{"compound": "VPd2Al", "space_group": "Fm-3m", "method": "SCAN+rVV10", "remark": "not the ground state", "formation energy from the elements [eV atom⁻¹]": -0.60}
{"compound": "Cu₂MnSnSSe₃", "space_group": "Cm", "method": "SevenNet-0 (machine-learned potential)", "formation energy from the elements [eV atom⁻¹]": -0.37}
{"compound": "LaIr₂B₂C", "space_group": "I4/mmm", "method": "MACE-MPA-0 (machine-learned potential)", "formation energy from the elements [eV atom⁻¹]": -0.60}
{"compound": "CaPtGeSi2", "space_group": "I4mm", "method": "SCAN", "remark": "doubtful: it includes the strain energy of another functional's geometry", "formation energy from the elements [eV atom⁻¹]": -0.73}
{"compound": "In₃GaP₃Bi", "space_group": "Pmm2", "method": "HSE06 hybrid DFT", "remark": "doubtful: it includes the strain energy of another functional's geometry", "formation energy from the elements [eV atom⁻¹]": -0.22}
{"compound": "La2GaTe", "space_group": "Cmcm", "method": "DFT (PBEsol)", "formation energy from the elements [eV atom⁻¹]": -1.07}
{"compound": "SrMgSi", "space_group": "P42/mmc", "method": "HSE06 hybrid DFT", "remark": "doubtful: it includes the strain energy of another functional's geometry", "formation energy from the elements [eV atom⁻¹]": -0.10}
{"compound": "ordered Ga₀.₇₅Al₀.₂₅As₀.₂₅Sb₀.₇₅", "space_group": "Pmm2", "method": "r2SCAN meta-GGA", "formation energy from the elements [eV atom⁻¹]": -0.30}